Computed values

According to rVV10, an isolated sheet of ThOI2 in R3m (layer number N = 1) has a cleavage energy of 0.3 J/m².
At the HSE06+D3 level, a sheet of BiSBr in P21/m (3 layers) shows a cleavage energy of 0.2 J/m².
At the MACE-MPA-0+D3(BJ) (machine-learned potential) level, a sheet of BiSF in Pnma (2 layers) shows a cleavage energy of 0.9 J/m².
At the PET-OMat-S+D3(BJ) (machine-learned potential) level, an isolated sheet of BiSeI in P21/m (3-layer slab) shows a cleavage energy of 0.3 J/m².
At the r2SCAN+rVV10 level, an isolated sheet of CrPO5 in P4/n (layer number N = 1) shows a cleavage energy of 0.4 J/m².
At the r2SCAN+rVV10 level, an isolated sheet of hafnium vanadium tin sulfide (HfVSnS6) in Cm (2-layer slab) shows a cleavage energy of 0.3 J/m².
At the r2SCAN+D3(BJ) level, a sheet of Zr2TiTe6 in C2/m (1 layer) shows a cleavage energy of 0.4 J/m².
At the rVV10 level, an isolated sheet of Pt2HfS3Se3 in Cm (layer number N = 1) shows a cleavage energy of 0.4 J/m².
At the PET-OMat-S+D3(BJ) (machine-learned potential) level, an isolated sheet of MoW4S7Se3 in Cm (2-layer slab) shows a cleavage energy of 0.5 J/m².
According to rVV10, a sheet of Al2S2Se in C2/m (4 layers) has a cleavage energy of 0.3 J/m².
At the r2SCAN+rVV10 level, an isolated sheet of magnesium manganese oxide (MgMn2O8) in P-3m1 (2-layer slab) shows a cleavage energy of 0.4 J/m².
According to rev-vdW-DF2, a sheet of IrPt2S6 in C2/m (1 layer) has a cleavage energy of 0.5 J/m².
At the rVV10 level, a sheet of Hf2TiS2Se4 in C2/m (1 layer) shows a cleavage energy of 0.4 J/m².
According to HSE06+D3, an isolated sheet of TaOI2 in C2/m (2-layer slab) has a cleavage energy of 0.2 J/m².
According to MACE-MPA-0+D3(BJ) (machine-learned potential), an isolated sheet of HRhS2 in Pmn21 (3-layer slab) has a cleavage energy of 0.5 J/m².
At the r2SCAN+rVV10 level, an isolated sheet of vanadium platinum sulfide (VPtS4) in C2/m (2-layer slab) shows a cleavage energy of 0.4 J/m².
According to r2SCAN+rVV10, an isolated sheet of SnGeSe2 in P21/c (2-layer slab) has a cleavage energy of 0.5 J/m².
At the rVV10 level, an isolated sheet of WTaS3Te in Cm (layer number N = 1) shows a cleavage energy of 0.5 J/m².
At the rVV10 level, an isolated sheet of Sb3AsSe6 in P21/m (layer number N = 1) shows a cleavage energy of 0.6 J/m².
According to r2SCAN+D3(BJ), an isolated sheet of Sn2TeS6 in P-31m (4-layer slab) (remark: doubtful: the cell may not be fully relaxed) has a cleavage energy of 0.3 J/m².
According to rVV10, an isolated sheet of CrSeBr in Pmmn (layer number N = 1) has a cleavage energy of 0.3 J/m².
According to r2SCAN+D4, a sheet of UB2O6 in C2/c (2 layers) has a cleavage energy of 0.4 J/m².
According to HSE06+D3, an isolated sheet of palladium sulfide (Pd2S3) in Pmmn (layer number N = 1) has a cleavage energy of 0.2 J/m².
According to r2SCAN+D3(BJ), an isolated sheet of MoSSe in R3m (2-layer slab) has a cleavage energy of 0.5 J/m².
At the r2SCAN+D4 level, an isolated sheet of LaH2Cl in R-3m (3-layer slab) (remark: doubtful: the cell may not be fully relaxed) shows a cleavage energy of 0.2 J/m².
At the rVV10 level, a sheet of SnPt2S2Se4 in C2/m (2 layers) shows a cleavage energy of 0.5 J/m².
At the r2SCAN+D3(BJ) level, an isolated sheet of scandium hafnium telluride (ScHfTe4) in P2/m (2-layer slab) shows a cleavage energy of 0.4 J/m².
At the rVV10 level, an isolated sheet of vanadium cadmium bromide (V2CdBr6) in C2/m (layer number N = 1) (remark: not the ground state) shows a cleavage energy of 0.3 J/m².
According to PET-MAD-S 1.6+D3(BJ) (machine-learned potential), an isolated sheet of HgPF6Br in P1 (layer number N = 1) has a cleavage energy of 0.4 J/m².
According to PET-OMAD-S+D3(BJ) (machine-learned potential), an isolated sheet of LiH2N in C2/c (layer number N = 1) has a cleavage energy of 0.4 J/m².
At the r2SCAN+D3(BJ)-ATM level, an isolated sheet of Zr2Hf2S5Te3 in Pm (2-layer slab) shows a cleavage energy of 0.3 J/m².
According to SevenNet-0+D3(BJ) (machine-learned potential), an isolated sheet of LaFI2 in P63/mmc (layer number N = 1) has a cleavage energy of 0.2 J/m².